{"formula": "triclinic ordered Mo0.25W0.75SSe", "sg": "P1", "xc": "HSE06+D3(BJ)", "formation energy referenced to the Cm phases of MoSSe and WSSe [meV per atom]": -1.924}
{"formula": "orthorhombic ordered Ta0.5Nb0.5VN2", "sg": "Pmm2", "xc": "DFT-r2SCAN", "mean atomic volume [Å3/atom]": 9.7}
{"formula": "tetragonal GeSi2", "sg": "I41/amd", "xc": "HSE12s", "calculated VBM–CBM gap [eV]": 1.03}
{"formula": "rhombohedral B5P3BiSb", "sg": "R3m", "xc": "PET-OMat-S (machine-learned potential)", "enthalpy of formation [eV per atom]": 0.20}